{"compound": "SnGe₂Si₅", "space_group": "Pmm2, No. 25", "system": "neutral Ge-site vacancy (site 1 of 2), 32-atom simulation cell", "method": "DFT (r2SCAN)", "net spin moment of the cell [μB]": 0.067, "largest spin moment on one atom [μB]": 0.013}